{"formula": "Al1 Ga1 Te4 Zn1", "sg": "I-4", "xc": "HSE06 + SOC", "undoped carriers of each sign (900 K) [per cm³]": 1.5e+15}
{"formula": "Hf1 Mg2 N4 Ti1", "sg": "P2/m", "xc": "r2SCAN + SOC", "remark": "The undoped crystal's own electrons and holes change the coefficient by 10 μV/K or more up to 10¹⁸ per cm³ at 900 K, and the second set's often at heavier doping and lower temperature too. Those values hang on the gap, and on giving electrons and holes the same relaxation time. r2SCAN usually makes a gap too narrow. HSE06 gives these bands a gap of 1.54 eV", "undoped carriers of each sign (600 K) [per cm³]": 1.3e+16, "undoped carriers of each sign (900 K) [per cm³]": 5.3e+17}
{"formula": "SrRh2Ga2", "sg": "Fddd", "xc": "HSE06 + SOC", "undoped carriers of each sign (300 K) [per cm³]": 3.2e+18, "undoped carriers of each sign (600 K) [per cm³]": 2.4e+19, "undoped carriers of each sign (900 K) [per cm³]": 9.3e+19}
{"formula": "Bi2 O1 S1 Sr5", "sg": "P4/mmm", "xc": "HSE06 + SOC", "undoped carriers of each sign (600 K) [per cm³]": 2.5e+15, "undoped carriers of each sign (900 K) [per cm³]": 9.6e+16}
{"formula": "Li2 Pd1", "sg": "P6/mmm", "xc": "r2SCAN + SOC", "remark": "The undoped crystal's own electrons and holes change the coefficient by 10 μV/K or more up to 10²¹ per cm³ at 300 K, up to 10²¹ at 600 K and up to 10²¹ at 900 K, and the second set's often at heavier doping and lower temperature too. Those values, of which some even have their sign reversed, hang on the overlap, and on giving electrons and holes the same relaxation time. HSE06 gives these bands no gap", "undoped carriers of each sign (300 K) [per cm³]": 9.2e+21, "undoped carriers of each sign (600 K) [per cm³]": 9.2e+21, "undoped carriers of each sign (900 K) [per cm³]": 9.2e+21}
{"formula": "Ba3 Bi2 O9 Te1", "sg": "P-3c1", "xc": "r2SCAN + SOC", "undoped carriers of each sign (900 K) [per cm³]": 2.9e+15}
{"formula": "lanthanum tantalum oxynitride (LaTaON2)", "sg": "Fmmm", "xc": "r2SCAN + SOC", "remark": "The undoped crystal's own electrons and holes change the coefficient by 10 μV/K or more up to 10¹⁹ per cm³ at 900 K, and the second set's often at heavier doping and lower temperature too. Those values hang on the gap, and on giving electrons and holes the same relaxation time. r2SCAN usually makes a gap too narrow. HSE06 gives these bands a gap of 1.60 eV", "undoped carriers of each sign (600 K) [per cm³]": 1e+16, "undoped carriers of each sign (900 K) [per cm³]": 5.1e+17}
{"formula": "half-Heusler TiCoSb", "sg": "F-43m", "xc": "r2SCAN + SOC", "remark": "The undoped crystal's own electrons and holes change the coefficient by 10 μV/K or more up to 10¹⁸ per cm³ at 900 K, and the second set's often at heavier doping and lower temperature too. Those values hang on the gap, and on giving electrons and holes the same relaxation time. HSE06 gives these bands a gap of 1.40 eV", "undoped carriers of each sign (600 K) [per cm³]": 7.3e+15, "undoped carriers of each sign (900 K) [per cm³]": 7.2e+17}
{"formula": "Mg9 Si5", "sg": "P63/m", "xc": "HSE06 + SOC", "undoped carriers of each sign (300 K) [per cm³]": 2.9e+17, "undoped carriers of each sign (600 K) [per cm³]": 5.3e+18, "undoped carriers of each sign (900 K) [per cm³]": 2.1e+19}
{"formula": "In2 P4 Sn1 Zn1", "sg": "I-42m", "xc": "r2SCAN + SOC", "undoped carriers of each sign (600 K) [per cm³]": 4.8e+14, "undoped carriers of each sign (900 K) [per cm³]": 3.4e+16}
{"formula": "Th3P4", "sg": "I-43d", "xc": "r2SCAN + SOC", "remark": "The undoped crystal's own electrons and holes change the coefficient by 10 μV/K or more up to 10¹⁹ per cm³ at 600 K and up to 10²⁰ at 900 K, and the second set's often at heavier doping and lower temperature too. Those values, of which some even have their sign reversed, hang on the gap, and on giving electrons and holes the same relaxation time. r2SCAN usually makes a gap too narrow. HSE06 gives these bands a gap of 0.55 eV", "undoped carriers of each sign (300 K) [per cm³]": 7.6e+15, "undoped carriers of each sign (600 K) [per cm³]": 1.6e+18, "undoped carriers of each sign (900 K) [per cm³]": 1.3e+19}
{"formula": "Ag1 Cu2 P1 Se4", "sg": "I-42m", "xc": "HSE06 + SOC", "undoped carriers of each sign (600 K) [per cm³]": 1.1e+14, "undoped carriers of each sign (900 K) [per cm³]": 2e+16}